First-principles data

Q: What does BEEF-vdW give for Ba2Ag4InSn3 (space group C222)?
A: The N(E) within ~0.4 eV of E_F is 0.521 states/eV per atom.

Q: What does HSE give for the (001) surface of CoGa2Al6 (space group Immm) (12.4 Å film)?
A: The theoretical energy band gap is 0.0 eV.

Q: What does HSE give for a neutral Se_S center in In₂SSe₃Zn (space group P1, No. 1) (35-atom cell, from the pure elements)?
A: The ΔE_f is 0.1 eV.

Task: estimate the LDA result for a freestanding sheet of ordered GaSe₀.₅S₀.₅.
Answer: ionization potential 6.2 eV

Q: What does r²SCAN give for CdHg₄S₄Se (space group Imm2, No. 44)?
A: The lattice constant a is 4.229 Å, the lattice constant b is 4.231 Å, the c is 29.84 Å, the crystal density is 6.979 g/cm³, the average nearest-neighbour interatomic distance is 2.577 Å and the average bond length from Cd to its 4 closest atoms is 2.554 Å.

Q: What does r²SCAN give for a (010)-oriented Au₃Ca₂Y surface (space group Cmmm, No. 65) (7.6 Å film)?
A: The average nearest-neighbour interatomic distance is 3.015 Å, the film thickness (nucleus to nucleus) is 5.138 Å and the separation of the closest pair of atoms is 2.918 Å.

Q: What does vdW-DF2 give for As₂BaIr (space group Cmcm, No. 63)?
A: The N(E) within ~0.2 eV of E_F is 0.407 states/eV per atom.

Task: estimate the GGA-PBEsol result for Ag₂PdPtRh₂ (space group C2/m, No. 12).
Answer: longitudinal wave speed c_L in a polycrystal 4.745 km s⁻¹, transverse elastic wave velocity in the polycrystal 2.354 km s⁻¹ and θ_D from elastic constants 319.7 K

Q: What does HSE give for a Rh_Mg center in CaIrO3-type magnesium metasilicate (1 in 12)?
A: The theoretical largest gap near E_F is 3.005 eV, the theoretical ε(lowest unoccupied) − ε(highest occupied) is 3.005 eV, the total spin moment per cell is 1 μ_B and the maximum local spin moment is 0.705 μ_B.
When undoped MgSiO3 (enstatite, Pbca) is measured, the band gap is 8.8 eV (300 K, normal-incidence specular reflectance).

Q: What does r²SCAN+rVV10 give for RhPtAg (space group P2/m)?
A: The N(E) within ~0.4 eV of E_F is 1.168 states/eV per atom.

Task: estimate the GW (G₀W₀@r²SCAN) result for a Ga_V center in wolframite-type indium vanadate (space group P2/c, No. 13) (1 in 4) (remark: doubtful).
Answer: theoretical largest gap near E_F 2.159 eV

Task: estimate the LAK result for Al₂AsInP₂ (space group P6₃mc, No. 186).
Answer: theoretical smallest valence-to-conduction band gap at the same k-point 1.793 eV

Q: What does PBEsol+DMFT give for an Ag_Ge center in F₆GeK₂Mn (space group R-3, No. 148) (1 in 4)?
A: The max. long-lived d moment (PM state) is 4.891 μ_B and the largest instantaneous d-shell moment m_inst is 4.902 μ_B.

Q: What does PET-OMat-S (machine-learned potential) give for AgAsLi₂Te₄ (space group I-42m, No. 121)?
A: The average volume per atom is 31 Å³/atom.

Task: estimate the GGA-PBEsol result for Co₃FeY₂ (space group P6₃/mmc, No. 194) (remark: without LO-TO splitting).
Answer: highest phonon wavenumber at q = 0 (without LO–TO splitting) 244 cm-1

Q: What does r²SCAN+SOC give for a neutral v_Ta center (site 1 of 3) in C₆HfTa₅ (space group P4/mmm, No. 123) (48-atom cell, from the pure elements) (remark: doubtful: it includes the strain energy of another functional's geometry)?
A: The ΔE_f is 3.9 eV.